Simulation summary

6R-CaSi2 by r²SCAN -> magnetic moment 0.00 Bohr magnetons per atom
I4/mcm thallium indium ditelluride (110) on Fd-3m germanium(111) by r2SCAN+rVV10 -> W_sep 0.719 J/m^2, shortest interatomic distance across the interface 2.80 Å, dipole-induced potential shift at the interface -1.42 eV
Fm-3m Ag(100) on P212121 As2O5(100), fit 2 by r2SCAN+rVV10 (remark: this method failed a lab check: work of separation) -> W_sep 1.55 J/m^2
Fm-3m aluminum(111)/C2/c lutetium niobate (22-1) contact, coincidence cell 3 by r2SCAN+rVV10 with HSE06 band edges (remark: this method failed a lab check: a barrier's change between two metals on one substrate) -> φ_Bn 0.690 eV, φ_Bp 4.51 eV
P-3m1 CaCd2P2(0001) grown on P21/c barium orthotitanate (001), coincidence cell 2 by r2SCAN+rVV10 with HSE06 band edges -> valence band step from Ba2TiO4 to CaCd2P2 2.48 eV, conduction band step from Ba2TiO4 to CaCd2P2 -1.67 eV
P63mc zinc oxide (10-10) on P-3m1 calcium magnesium nitride (10-11) by r2SCAN+rVV10 -> W_sep 1.42 J/m^2, shortest interatomic distance across the interface 1.99 Å, dipole-induced potential shift at the interface 1.56 eV
I4/mmm molybdenum disilicide (001) on I-42d silver gallium sulfide (110) by r2SCAN+rVV10 (remark: this method failed a lab check: work of separation) -> W_sep 1.30 J/m^2
C2/m HgCdO2(11-1) grown on I-42d copper gallium diselenide (110) by r2SCAN+rVV10 with HSE06 band edges -> valence band step from CuGaSe2 to HgCdO2 -1.42 eV, conduction band step from CuGaSe2 to HgCdO2 -0.934 eV
1L-MgAl2Se4/1L-lead iodide by r2SCAN+rVV10 with HSE06 band edges (remark: this method failed a lab check: barrier for holes) -> valence band step from MgAl2Se4 to PbI2 -1.44 eV
Fd-3m LaRu2(100) on P63mc magnesium telluride (11-20) by r2SCAN+rVV10 -> shortest interatomic distance across the interface 2.66 Å, dipole-induced potential shift at the interface -0.681 eV
P4/mmm MnIr(110) on Fm-3m copper(110) by r2SCAN+rVV10 -> W_sep 3.62 J/m^2, shortest interatomic distance across the interface 2.39 Å, contact potential difference Φ(MnIr) − Φ(Cu) 0.338 eV
R-3m Ti5Al2C3(0001) on Fd-3m LuIr2(111) by r2SCAN+rVV10 -> W_sep 5.61 J/m^2, shortest interatomic distance across the interface 2.65 Å, contact potential difference Φ(Ti5Al2C3) − Φ(LuIr2) -0.665 eV